Calculated properties

At the r²SCAN+U shifted to the HSE06 gap level, BiCoSnO5 (C2/c) shows a theoretical onset above band gap of 0.07 eV, an onset of direct absorption at 10 per μm of 3.46 eV, a direct absorption at 589 nm of 0.00 per μm and an efficiency of an ideal solar cell 0.5 μm thick by direct absorption of 7.2 %. According to r²SCAN shifted to the HSE06 gap, Rb2CaPu3O12 (C2, No. 5) has a theoretical onset above band gap of 0.01 eV, an onset of direct absorption at 10 per μm of 2.70 eV, a direct absorption at 589 nm of 0.00 per μm and an efficiency of an ideal solar cell 0.5 μm thick by direct absorption of 9.2 %.